{"formula": "CoAl2", "sg": "P4/mmm, tetragonal", "xc": "DFT (r2SCAN)", "volume per atom [A^3/atom]": 14.6}
{"formula": "Sc2MnAlBi", "sg": "Pmc21, orthorhombic", "xc": "r2SCAN+rVV10", "volume per atom [A^3/atom]": 21.1}